At the HSE06+D3(BJ) level, LuSc₃C₂F₄ (Cm) shows a bulk modulus K of 69 GPa.
According to GGA-PBEsol, KNaCu2TeSe (C2/m) has a bulk modulus K of 38 GPa.
At the HSE06 hybrid DFT level, ScCoPdIn (F-43m) shows a bulk modulus K of 112 GPa.
At the GGA-PBEsol level, WPt₂Cu (P4/mmm) shows a bulk modulus K of 258 GPa.
According to GGA-PBEsol, TiMo₂Pt (F-43m) has a bulk modulus K of 242 GPa.
According to GGA-PBEsol, Pt2SSe (P-4m2) has a bulk modulus K of 133 GPa.
According to HSE06 hybrid DFT, SrMgAu₂Sn₂ (P-3m1) has a bulk modulus K of 61 GPa.
According to PET-MAD-S 1.6 (machine-learned potential), LiLuSeTe (P3m1) has a bulk modulus K of 38 GPa.
According to HSE06 hybrid DFT, ZnPtAs (F-43m) has a bulk modulus K of 131 GPa.
According to MACE-MPA-0 (machine-learned potential), Pd₃Se₂ (R32) has a bulk modulus K of 65 GPa.
At the GGA-PBEsol level, Ca3PdAl3Ge2 (P-62m) shows a bulk modulus K of 71 GPa.
At the r2SCAN meta-GGA level, Sr₂Zn₃O₅ (Immm) shows a bulk modulus K of 124 GPa.
At the GGA-PBEsol level, CaZnSi (C2/m) shows a bulk modulus K of 66 GPa.
At the rVV10 level, WZrS2Se2 (P3m1) shows a bulk modulus K of 47 GPa.
At the GGA-PBEsol level, Mg₂Cd₃ZnS₆ (P-4m2) shows a bulk modulus K of 62 GPa.
At the MACE-MPA-0 (machine-learned potential) level, HfV₃P₂ (I4mm) shows a bulk modulus K of 148 GPa.
According to rVV10, MgTiAuLi (F-43m) has a bulk modulus K of 84 GPa.
According to PET-OMat-S (machine-learned potential), Si₅GeSn₄ (I-4m2) has a bulk modulus K of 55 GPa.
At the Stillinger-Weber (force field) level, Zn₄SSe₂Te (Cm) shows a bulk modulus K of 79 GPa.
At the AM05 level, CsLiTeO₄ (F-43m) shows a bulk modulus K of 29 GPa.
At the PET-OMat-S (machine-learned potential) level, AuCuZn₄ (C2/m) shows a bulk modulus K of 99 GPa.
According to GGA-PBEsol, La₃Ti₃Al₂C₂ (Fmmm) has a bulk modulus K of 90 GPa.
According to PET-MAD-S 1.6 (machine-learned potential), MgHg₃SeTe₃ (R3m) has a bulk modulus K of 41 GPa.
At the rVV10 level, TiTeSe₂S₂ (P-1) shows a bulk modulus K of 36 GPa.